DFT results

compound & symmetry & system & theory & remark & result \\
\hline
polar o-ZrO₂ with 3.12% of the cations replaced by Ba and 1.56% of the O sites left vacant as compensation & - & (001) film, +2% biaxial strain, one Zr₃₁BaO₆₃ SQS & r2SCAN+rVV10 & - & mean Born dynamical charge of Ba 2.84 e; mean Born dynamical charge of Zr 5.35 e; mean Born dynamical charge of O -2.68 e \\
gas-phase reaction ZnMe(OMe) → ZnHMe + HCHO & - & - & transition-state theory on PBE0-D3(BJ) & not checked against measurements & log10 of the HPL rate constant k∞ in s⁻¹ at 200 °C -4.4; log10 of the HPL rate constant k∞ in s⁻¹ at 300 °C -1.4; log10 of the HPL rate constant k∞ in s⁻¹ at 400 °C 0.8 \\
NiF₂(110) & - & reaction NiCl* + F* + HCl(g) → NiCl2* + HF(g) at a top Ni atom (originally bonded to 5 F), lateral cell area of 1.20 nm² & ωB97M-V//r2SCAN+rVV10 & not checked against measurements; a state may be metastable & ligand-uptake reaction energy 0.01 eV \\
ScF3(100) at its fivefold site & - & reaction Sc* + 3 F* + 3 CH4(g) → Sc vacancy + Sc(CH3)3(g) + 3 HF(g) at a top Sc atom (originally bonded to 5 F), 1.62 nm² cell & r2SCAN+rVV10 & this method missed its lab check on which materials etch; the vacancy's form may be peculiar to r2SCAN+rVV10 & overall ΔE per removed atom 13.56 eV \\
monoclinic HfO₂ of space group P21/c doped with Al at a 3.12% cation-site fraction and F at a 1.56% anion-site fraction & - & no applied stress, one SQS realization with cell contents Hf₃₁AlO₆₃F & r2SCAN+rVV10 & - & F effective coordination number 3.0; mean bond distance of F to its bonded neighbours 2.231 Å \\
Ti adatom on TiSi(110) (FeB-type, Si-terminated) & - & surface atoms displaced to the lowest-energy structure found in the as-cut cell & PBEsol & not checked against measurements; its lowest form is Ti on Si's site plus Si adatom; uses lower magnetic states in which it wasn't relaxed; this form of the face wouldn't be stable in equilibrium & effective formation energy E_f,eff at T = 300 °C, referenced to the stoichiometric bulk 1.02 eV \\
Pt(MeCp)Me3 adsorbed on bare β-Ga2O3(010) & - & molecular adsorption, coverage 0.73 nm⁻² & rev-vdW-DF2//r2SCAN+rVV10 & not checked against measurements; partly dissociated, with a bond stretched by over 18%; the surface is metastable, as it has a lower form & adsorption energy E_ads (negative = exothermic) -1.26 eV \\
Si & - & Cᵢ–Nᵢ complex, charge 0, Cs symmetry, local vibrational mode: the highest of 6, shared by the defect's N and C & HSE06 at r2SCAN's lattice & - & harmonic vibrational frequency (64-site supercell, single k-point) 1113 cm-1 \\
gas-phase reaction AlH2(OtBu) → AlH + tBuOH & - & - & transition-state theory on CCSD(T)//PBE0-D3(BJ) & not checked against measurements & log10 of the HPL rate constant k∞ in s⁻¹ at 200 °C -19.0; log10 of the HPL rate constant k∞ in s⁻¹ at 300 °C -13.3; log10 of the HPL rate constant k∞ in s⁻¹ at 400 °C -9.3 \\
α-quartz SiO₂ & - & Mg(Si)–V(O) complex, charge +1, spin 1/2, about C1 symmetry, nucleus: O with 1 Si at 1.67 Å and 1 Mg at 1.96 Å, with the most spin & HSE06 & HSE06, which gave the structure, may spread the hole too far & p-orbital spin population in the atom's PAW sphere 0.665 electrons \\
m-HfO₂ & - & V(O), 3-coordinate O site, mean O–Hf bond length 2.08 Å, spin-only moments 1 μB (charge +1) and 0 μB (charge 0), charge 0 in a higher-lying local minimum & r2SCAN & such barriers missed their lab check, and real ones can be far lower & electron capture barrier E_b (classical, CCD, initial charge state q = +1) 0.03 eV; E_b (Marcus), electron capture, q = +1 0.02 eV \\
short-circuited RuO₂(100)/ZrO₂(001)/RuO₂(100) capacitor with a polar Pca2_1 film and O-terminated electrodes & - & 8 cation planes thick, rutile RuO2 strained to fit the film, abrupt single-domain model, polarization counted from cubic fluorite, polarity named as it started, at the interface that the polarization points toward & r2SCAN+rVV10 & not checked against measurements; the film's middle turned into the tetragonal phase; an electrode reconstructed; the film reconstructed here & O(film)–Ru(electrode) contacts per unit interface area 8.8 per nm²; min. contact length (film O to electrode Ru) 1.83 Å; average O(film)–Ru(electrode) contact distance 1.99 Å; Zr(film)–O(electrode) contacts per unit interface area 11.3 per nm²; min. contact length (film Zr to electrode O) 2.05 Å; average Zr(film)–O(electrode) contact distance 2.19 Å \\
vacancy of Se in free-standing monolayer PdSe2 (pentagonal) & - & - & HSE06 & such values missed their lab check & (-2/-1) defect level above the top of the valence band 2.53 eV; (-2/-1) defect level below the bottom of the conduction band -0.31 eV; ε(-1/-2) − E_vac -3.45 eV \\
gaseous TiF2(OH)2 & - & name: difluorodihydroxotitanium & ωB97X-D3(BJ) & - & stockholder (Hirshfeld) charge on Ti 0.76 e; q_Hirshfeld per F atom -0.24 e; Hirshfeld charge per hydroxo ligand -0.14 e \\
an extra Ca atom in organosilicate glass (SiCOH) with one methyl group to three Si & - & charge +1, mean over cells' lowest sites & r2SCAN & the glass is a bond-switching model & Ca Bader charge 1.50 e; total magnetic moment 1 Bohr magnetons \\
RuAl & Pm-3m & free-standing 1.47 nm diameter [100] nanowire, 38 atoms per repeat, as Al19Ru19, 300 K, current along the wire & r2SCAN & not checked against measurements; magnetic here, unlike the bulk, perhaps spuriously; functionals differ widely on its moments; the k-mesh may miscount a channel & ballistic conductance G with a rigid -0.2 eV shift of the Fermi level 22.8 G₀; ballistic conductance G with a rigid -0.1 eV shift of the Fermi level 21.8 G₀; ballistic conductance G with a rigid +0.1 eV shift of the Fermi level 19.2 G₀; ballistic conductance G with a rigid +0.2 eV shift of the Fermi level 18.9 G₀ \\